[ωB97M-V//r2SCAN+rVV10] amorphous HfF4, reaction HfCl2* + F* + SiCl4(g) → HfCl3* + SiFCl3(g) at a top Hf atom (originally bonded to 6 F), 1.39 nm² cell (remark: not checked against measurements; a state may be metastable; one site of one small amorphous model): ΔE of ligand uptake = -0.10 eV
[scalar-relativistic r2SCAN] free pair of neutral potassium and lutetium atoms, lowest electronic state found, relative to the separated-atom limit (remark: not checked against measurements): pair interaction energy at an interatomic distance of 0.7 Å = 573.1 eV, pair interaction energy at an interatomic distance of 0.8 Å = 349.0 eV, pair interaction energy at an interatomic distance of 0.9 Å = 217.4 eV, pair interaction energy at an interatomic distance of 1 Å = 140.3 eV, pair interaction energy at an interatomic distance of 1.1 Å = 92.41 eV, pair interaction energy at an interatomic distance of 1.2 Å = 62.40 eV
[DD-r2SCAN] diamond cubic silicon [Fd3̄m, no. 227], Scᵢ, M_tot = 2 μ_B at q = +1, M_tot = 3 μ_B at q = 0 (remark: the spin is unsure; such barriers missed their lab check, and real ones can be far lower): Marcus-theory energy barrier to electron capture, initial charge +1 = 0.22 eV
[transition-state theory on HSE06-D3(BJ)//r2SCAN+rVV10] a-SiO₂ with a surface OH coverage of 4.1 per nm², reaction O-H* + Si2H6 → O-SiH3* + SiH4, supercell area 1.45 nm², p_gas = 10 Pa (remark: r2SCAN+rVV10 missed its lab check on sticking probabilities; a higher saddle may lie on the way; an unconfirmed saddle; one patch of a glass that a learned potential made; the slab has a lower form; with estimated vibrations): log10 of net reaction events per site per second at 150 °C, disregarding competing reactions = -14.7, log10 of net reaction events per site per second at 250 °C, disregarding competing reactions = -11.8, log10 of net reaction events per site per second at 350 °C, disregarding competing reactions = -9.9, log10 of net reaction events per site per second at 450 °C, disregarding competing reactions = -8.4
[PBE0-D4//rev-vdW-DF2] solid Nb(C5H4tBu)2Cl2, crystal of discrete molecules, P212121, 4 f.u. per primitive cell (remark: the same calculation in rev-vdW-DF2 missed its lab check on differences between like compounds): static sublimation energy without vibrational contributions = 138.0 kJ/mol, enthalpy of sublimation at 298 K, estimated as the static sublimation energy minus 2RT = 133.0 kJ/mol, D4 term of the sublimation energy excluding zero-point and thermal effects = 120.0 kJ/mol
[PBEsol] Ti at the Rh(111)/Ti-terminated TiN(111) coincidence interface, one solute atom per 1.00 nm², with TiN strained -0.4% and -0.4% to fit a 16:13 surface-cell match at 13.9° rotation (remark: the same calculation in r2SCAN missed its lab check; an idealized interface, with no sites tried inside the TiN; the conductor would break within itself first): change in Griffith work of interfacial separation per solute atom (Rice-Wang, negative if embrittling), solute on the rhodium fracture surface = -0.40 eV
[PBEsol ΔSCF on HSE06 geometries] HfO₂ on Si(110) with an interfacial SiO₂ layer, O atom (bonded to 1 Si at 1.59 Å and 2 Hf at 2.13 to 2.47 Å; 1.0 Å into the amorphous SiO2 from the SiO2/HfO2 interface nearest the channel's upper face) in a stack (remark: atoms' shifts narrowly missed their lab check; one small model of the interface): O 1s CLS (ref. mean BE inside a-SiO₂ on the upper channel surface) = -0.83 eV, oxygen 1s chemical shift excluding final-state screening, referred to the average photoemission line inside the amorphous SiO₂ on the upper surface of the channel = -0.32 eV, core-hole screening component of the oxygen 1s XPS shift from the mean peak position inside the amorphous SiO₂ covering the channel's top face = -0.51 eV
[detailed balance with unit sticking on optB88-vdW//rev-vdW-DF2] Rh(acac)3 adsorbed on Si-terminated MnP-type RhSi(011) (axes b < a < c), acac: acetylacetonate (remark: the same calculation in rev-vdW-DF2 missed its lab check on binding energies): log10 of the thermal desorption rate constant k_des in s⁻¹ at 200 °C = 1.7, log10 of the thermal desorption rate constant k_des in s⁻¹ at 300 °C = 5.1, log10 of the thermal desorption rate constant k_des in s⁻¹ at 400 °C = 7.5
[LAK + defect scattering theory] AlCu [C2/m, no. 12], Ni_Al, the 4i Al position whose shortest interatomic distance is 2.50 Å, to Cu, lattice parameter β = 125° (remark: not checked against measurements): orientationally averaged specific residual resistivity (dilute limit) = 8.57 μΩ cm per at.%
[harmonic transition-state theory on r2SCAN+rVV10//rev-vdW-DF2] CH₃CH(CH₃)O(ads) → CH₃C(CH₃)O(ads) + H(ads) on the Rh(111) surface (remark: the same calculation in rev-vdW-DF2 missed its lab check on barriers; the slab's lower magnetic state isn't used): log₁₀ of the forward rate constant kf (s⁻¹) at 200 °C = 8.1, log₁₀ of the forward rate constant kf (s⁻¹) at 300 °C = 8.9, log₁₀ of the forward rate constant kf (s⁻¹) at 400 °C = 9.5, log10 of the reverse rate coefficient in s⁻¹ per surface site at 300 °C, for unit coverages of the reacting species = 6.5
[HSE06] carbon (C) [Fd3̄m, no. 227], Mg_C, defect charge -1, electron spin 1/2, point symmetry close to C_3v: net unpaired spin on all carbon atoms combined = 0.94 electrons, net unpaired spin on all magnesium atoms combined = 0.06 electrons
[PBEsol on HSE06 geometries] amorphous Al₂O₃/amorphous In₃GaZn₂O₈ heterostructure, Sn on In's site with added H (charge +2; 7.1 Å into the amorphous In3GaZn2O8 from the interface; nearest its centre are O at 1.1 Å, H at 1.5 Å and Sn at 1.5 Å) in a stack (remark: atoms' shifts narrowly missed their lab check; one small model of the interface): initial-state shift in the 1s binding energy of one oxygen atom caused by the defect centered 1.1 Å away = 0.94 eV, initial-state shift in the 1s binding energy of one oxygen atom caused by the defect centered 2.2 Å away = 0.66 eV, initial-state shift in the 1s binding energy of one oxygen atom caused by the defect centered 2.4 Å away = 1.57 eV, initial-state shift in the 1s binding energy of one oxygen atom caused by the defect centered 2.5 Å away = 0.62 eV, initial-state shift in the 1s binding energy of one oxygen atom caused by the defect centered 2.7 Å away = 0.77 eV, initial-state In 3d core-electron binding energy shift (ΔCEBE) induced by the defect on one atom lying 2.7 Å from its centre, the lower in value of 2 classes at that radius = 0.65 eV
[HSE06 on r2SCAN geometries] non-crystalline In-Zn oxide of metal composition In:Zn = 1:3, In atom (bonded to 6 O; 3.25 Å from the defect) at interstitial H (charge +1; as a hydroxyl; nearest metals Zn at 2.4 Å, Zn at 2.5 Å, Zn at 2.5 Å, Zn at 2.5 Å and In at 2.6 Å) (remark: such values missed their lab check, which had only other elements; a learned potential made the glass): ¹¹⁵In quadrupolar coupling constant C_Q = -252 MHz
[scalar-relativistic LDA] an isolated pair of neutral Y and Pd atoms, lowest electronic state found, head-on collision, by centre-of-mass energy (remark: not checked against measurements): r_min(E = 1 eV) = 1.716 angstrom, r_min(E = 3 eV) = 1.662 angstrom, r_min(E = 10 eV) = 1.538 angstrom, r_min(E = 30 eV) = 1.362 angstrom, r_min(E = 100 eV) = 1.126 angstrom, r_min(E = 300 eV) = 0.907 angstrom
[harmonic transition-state theory on r2SCAN+rVV10//rev-vdW-DF2] *SiCl₃I → *SiCl₂I + *Cl on TaSi₂(101̄2) (Si-terminated) (remark: the same calculation in rev-vdW-DF2 missed its lab check on barriers): log₁₀ of the forward rate constant kf (s⁻¹) at 200 °C = 7.2, log₁₀ of the forward rate constant kf (s⁻¹) at 300 °C = 8.1, log₁₀ of the forward rate constant kf (s⁻¹) at 400 °C = 8.7, log10 of the reverse rate coefficient in s⁻¹ per surface site at 300 °C, for unit coverages of the reacting species = -3.5, log10 of the reaction probability per incident gas molecule at 300 °C = -4.7
[CCSD(T)//ωB97X-D3(BJ)] gaseous RuCl2Br, name: bromodichlororuthenium (remark: not checked against measurements): ionization energy without geometry relaxation = 9.46 eV, vertical EA = 3.06 eV, EA_ad = 3.79 eV, first VDE of the corresponding monoanion = 4.18 eV
[r2SCAN] PbBa [Cmcm, no. 63], r2SCAN-relaxed structure, c < a < b: average carrier speed at the Fermi level = 5.67 ×10⁵ m/s
[DD-RSH-CAM] ordered Ge₀.₂₅Si₀.₇₅ [P4̄m2, no. 115], Pd_Si, ordered alloy, 4-fold Si-coordinated 1c site, mean host bond length 2.36 Å: r_min(Pd–Si), charge state q = +1 = 2.36 angstrom, Pd displacement from the ideal lattice site, charge state +1 = 0.07 angstrom, r_min(Pd–Si), charge state q = 0 = 2.32 angstrom, Pd displacement from the ideal lattice site, charge state 0 = 0.25 angstrom, r_min(Pd–Si), charge state q = -1 = 2.32 angstrom, Pd displacement from the ideal lattice site, charge state -1 = 0.19 angstrom
[LC-ωPBE-D3(BJ)/SMD//B3LYP-D4 with no outer waters] ligand exchange in water (C₂H₈N₂ + [In(H₂O)₆]³⁺ ⇌ [In(C₂H₈N₂)(H₂O)₄]³⁺ + 2 H₂O), ligand, in any protonation state: ethylenediamine (remark: the same calculation in ωB97M-V/SMD missed its lab check; the method's mean absolute error on like measurements is 8.8 log units): log K for binding at 25 °C = 18.9
[PBE0-D3(BJ)//ωB97X-D3(BJ)] dissociative ionization of gas-phase SiF(NH₃) by electron impact to give Si(NH₃)⁺ + F + 2e⁻ (remark: not checked against measurements): thermochemical threshold at 0 K = 12.25 eV
[r2SCAN + Boltzmann transport with a constant relaxation time] InNi₂La [Pmma, no. 51], at the r2SCAN equilibrium geometry, lattice constants ordered b < a < c (remark: this method missed its lab check on Hall coefficients for a constant mean free path): weak-field ordinary Hall coefficient at 295 K with the magnetic field along the a axis = 1.80 ×10⁻¹⁰ m³/C, normal Hall coefficient at 295 K (low field along b, negative for n-type conduction) = -5.33 ×10⁻¹⁰ m³/C, low-field ordinary Hall coefficient RH at 295 K for B ∥ c = -0.160 ×10⁻¹⁰ m³/C, directionally averaged low-field Hall coefficient R0 at T = 295 K = -1.23 ×10⁻¹⁰ m³/C
[TASK on r2SCAN geometries] SiC [P63mc], single Shockley stacking fault (4,2) on (0001), 6H polytype, Zhdanov numbers counted towards the Si face, repeated every 45 Å (remark: not checked against measurements; a shift away from the gap comes only from the repetition): computed bandgap narrowing = 0.204 eV, valence band edge shift with respect to the perfect crystal = -0.005 eV, conduction-band-edge shift with respect to the defect-free crystal, ΔE_CBM = -0.209 eV
[ωB97M-V without VV10//ωB97X-D3(BJ)] gaseous SiH2(OSiH3), name: dihydrido(siloxo)silicon (remark: not checked against measurements): static isotropic electronic polarizability α_iso = 9.10 Å3
[RPBE-D3//r2SCAN+rVV10] NH₃ on monoclinic HfO₂(001) after fluorination to 7.6 bridging F per square nanometre, adsorbed without dissociation, 0.95/nm² (remark: not checked against measurements; one of several forms of this termination; the surface is metastable, as it has a lower form): E_ads (negative for stable adsorption) = -1.34 eV
[LAK on r2SCAN geometries] amorphous indium gallium zinc oxide with an atomic ratio of In:Ga:Zn = 2:2:1, H atom (of a hydroxyl; nearest O at 0.981 and 2.03 Å; its O has Zn at 2.01 Å (which has 4 O), In at 2.14 Å (6 O), In at 2.54 Å (6 O)) at interstitial H (charge -1; as a hydroxyl; nearest metals Zn at 2.5 Å, In at 2.7 Å, Zn at 2.7 Å, In at 3.0 Å and Ga at 3.1 Å) (remark: such values missed their lab check, which had only other elements; a learned potential made the glass; metals trap two of the electrons, and in HSE06 such forms are almost never as stable as charge +1): C_Q(²H) = 0.248 MHz, asymmetry ηQ of the quadrupole coupling tensor = 0.04
[r2SCAN+rVV10//rev-vdW-DF2] the reaction CH3NC(CH2)NCH2* → CH3NCCH2* + CH2N* on Si-terminated NiSi2(111) (remark: not checked against measurements): energy of reaction with all species adsorbed separately = 0.45 eV
[DD-PBE0 on r2SCAN+rVV10 geometries] rutile TiO₂ supercell (8 formula units) containing 1 oxygen vacancy and 2 Sc substituting for Ti, lowest-energy atomic arrangement found, Imm2 after optimization at zero stress (remark: not checked against measurements): computed energy gap = 3.88 eV
[ωB97M-V//ωB97X-D3(BJ)] reaction MoCl₅(NCO)(g) + e⁻ → MoCl₅⁻(g) + NCO(g) (remark: not checked against measurements; far from the other functionals): thermochemical threshold at 0 K = -3.13 eV
[r2SCAN+rVV10//rev-vdW-DF2] the reaction Al(CH3)ClF* → Al(CH3)F* + Cl* on Al-terminated Al3Ti(110) (remark: the same calculation in rev-vdW-DF2 missed its lab check): transition-state energy relative to the adsorbed reactant = 0.27 eV, apparent activation barrier, referenced to the gas-phase reactant = -1.72 eV
[HSE06] rutile stannic oxide [P4₂/mnm, no. 136], Mg_Sn, charge 0, spin 1, about C2v symmetry, nucleus: Sn with 6 O at 2.03 to 2.08 Å, 3.58 Å from the atom with the most spin, mean of 4 alike (remark: the isotropic part lacks core polarization): tin-119 hyperfine tensor eigenvalue with the smallest absolute value = 9.52 MHz, ¹¹⁹Sn HFC tensor principal value (second largest in magnitude) = 11.2 MHz, largest-magnitude ¹¹⁹Sn A-tensor principal component = 11.6 MHz
[LAK on r2SCAN geometries] a-InGaZnO₄ (cooling rate 3 K/ps), O atom (bonded to 1 In, 1 Ga and 1 Zn at 1.80 to 2.09 Å), defect-free quenched configuration #2 (remark: such values missed their lab check; a learned potential made the glass): C_Q (e²qQ/h) of ¹⁷O = 4.03 MHz
[r2SCAN+rVV10] cubic zinc-blende Al₀.₆₇Sc₀.₃₃N with 8.33% of the cations substituted by Lu, no applied stress, one SQS realization with cell contents Al₂₈Sc₁₆Lu₄N₄₈ (remark: not checked against measurements): relative energy with respect to the wurtzite phase = 130.3 meV per formula unit